Computed values

1. aqueous oxidation of the Si-Si bond of SiH2(OH)-Si(SiH3)2GeH3 (a cluster model of SiGe) by peracetic acid, 3 further explicit waters, etchant at 1 mol/L, multistep oxidation: ωB97M-V/SMD//B3LYP-D4 (remark: this method missed its lab check) electronic energy ΔE of the prereaction complex referenced to the free reactants -42.3 kJ mol⁻¹, electronic energy of TS1 (Si–O bond formation and H transfer) relative to the separated reactants 17.8 kJ mol⁻¹, ΔE_elec of the intermediate (adduct) vs. separated reactants -4.2 kJ mol⁻¹, electronic energy of the second transition state relative to the separated reactants (Si-O forms, Si-Si breaks and O-O breaks) 8.3 kJ/mol, ΔE_elec of the product complex vs. separated reactants -555.9 kJ mol⁻¹
2. the aqueous oxidation of the Ge-Si bond of Ge(SiH3)2(OH)-SiH3 (a cluster model of SiGe) by peracetic acid, 3 further explicit waters, etchant at 1 mol/L, multistep oxidation: ωB97M-V/SMD//B3LYP-D4 (remark: this method missed its lab check) electronic energy ΔE of the prereaction complex referenced to the free reactants -39.2 kJ mol⁻¹, electronic energy of the intermediate relative to the separated reactants (with the bond whole) -6.8 kJ/mol, electronic energy of the second transition state relative to the separated reactants (Ge-O forms, Ge-Si breaks and O-O breaks) 11.8 kJ/mol, ΔE_elec of the product complex vs. separated reactants -494.0 kJ mol⁻¹
3. aqueous cleavage of the Si-Si bond of Si(OH)3-SiH2CH3 (a cluster model of carbon-doped silicon) by OH⁻, 3 further explicit waters, etchant at 1 mol/L, associative path: ωB97M-V/SMD//B3LYP-D4 (remark: this method missed its lab check) electronic energy ΔE of the prereaction complex referenced to the free reactants -84.6 kJ mol⁻¹, TS1 electronic energy relative to the free reactants (Si-O bond forms) -43.0 kJ mol⁻¹, ΔE_elec of the intermediate (adduct) vs. separated reactants -65.8 kJ mol⁻¹, electronic energy of the second transition state relative to the separated reactants (Si-Si breaks and H transfer) -38.1 kJ/mol, ΔE_elec of the product complex vs. separated reactants -191.7 kJ mol⁻¹
4. breaking of the Si-N bond by F⁻(aq) in silicon nitride modeled as the cluster Si(OH)3-NHSiH3, 3 further explicit waters, etchant at 1 mol/L, associative path: ωB97M-V/SMD//B3LYP-D4 (remark: this method missed its lab check) electronic energy ΔE of the prereaction complex referenced to the free reactants -59.2 kJ mol⁻¹, TS1 electronic energy relative to the free reactants (Si-F bond forms) -41.9 kJ mol⁻¹, relative electronic energy of the first intermediate (adduct, separated reactants = 0) -56.6 kJ mol⁻¹, ΔE_elec of the H-transfer transition state TS2 vs. separated reactants -12.9 kJ mol⁻¹, electronic energy ΔE of intermediate 2 (adduct) referenced to the free reactants -23.7 kJ mol⁻¹, E_elec(TS3, H transfer) − ΣE_elec(isolated reactants) -14.8 kJ mol⁻¹
5. aqueous oxidation of the Si-C bond of Si(OSiH3)3-CH3 (a cluster model of a low-k organosilicate) by peracetic acid, 3 further explicit waters, etchant at 1 mol/L, multistep oxidation: ωB97M-V/SMD//B3LYP-D4 (remark: this method missed its lab check) electronic energy ΔE of the prereaction complex referenced to the free reactants -39.1 kJ mol⁻¹, electronic energy of TS1 (Si–O bond formation and 3 H transfers) relative to the separated reactants 26.9 kJ mol⁻¹, ΔE_elec of the intermediate (adduct) vs. separated reactants 21.5 kJ mol⁻¹, ΔE_elec of the product complex vs. separated reactants -385.4 kJ mol⁻¹
6. the aqueous cleavage of the Si-Ge bond of Si(OSiH3)(GeH3)2-GeH3 (a cluster model of SiGe under its native oxide) by HF, 3 further explicit waters, etchant at 1 mol/L, associative path: ωB97M-V/SMD//B3LYP-D4 (remark: this method missed its lab check) electronic energy ΔE of the prereaction complex referenced to the free reactants -25.7 kJ mol⁻¹, electronic energy of TS1 (Si–F bond formation and 2 H transfers) relative to the separated reactants 2.0 kJ mol⁻¹, ΔE_elec of the intermediate (adduct) vs. separated reactants -4.5 kJ mol⁻¹, electronic energy of the second transition state (Si–Ge bond breaking with hydrogen transfer) with respect to the isolated reactants 20.4 kJ mol⁻¹, ΔE_elec of the product complex vs. separated reactants -102.6 kJ mol⁻¹
7. the aqueous cleavage of the Si-O bond of Si(OH)2F-OSi(OH)3 (a cluster model of SiO2) by NH2OH (by its O), 3 further explicit waters, etchant at 1 mol/L, associative path: ωB97M-V/SMD//B3LYP-D4 (remark: this method missed its lab check) electronic energy ΔE of the prereaction complex referenced to the free reactants -70.3 kJ mol⁻¹, TS1 electronic energy relative to the free reactants (Si-O bond forms) -58.6 kJ mol⁻¹, relative electronic energy of the first intermediate (adduct, separated reactants = 0) -82.2 kJ mol⁻¹, electronic energy ΔE of the second TS (transfer of 3 H) measured from the separated reactants -3.2 kJ mol⁻¹, electronic energy ΔE of intermediate 2 (adduct) referenced to the free reactants -7.1 kJ mol⁻¹, E_elec(TS3, Si–O cleavage) − ΣE_elec(isolated reactants) -2.2 kJ mol⁻¹
8. Si(OH)3-OAs(OH)2 + HF2⁻ reaction in water (Si–O cleavage, cluster model of arsenic-doped oxide), 3 further explicit waters, etchant at 1 mol/L, associative path: ωB97M-V/SMD//B3LYP-D4 (remark: this method missed its lab check) electronic energy ΔE of the prereaction complex referenced to the free reactants -59.9 kJ mol⁻¹, electronic energy of TS1 (Si–F bond formation and H transfer) relative to the separated reactants -19.8 kJ mol⁻¹, relative electronic energy of the first intermediate (adduct, separated reactants = 0) -49.7 kJ mol⁻¹, ΔE_elec of the H-transfer transition state TS2 vs. separated reactants -42.4 kJ mol⁻¹, electronic energy ΔE of intermediate 2 (adduct) referenced to the free reactants -45.8 kJ mol⁻¹, E_elec(TS3, Si–O cleavage) − ΣE_elec(isolated reactants) -42.8 kJ mol⁻¹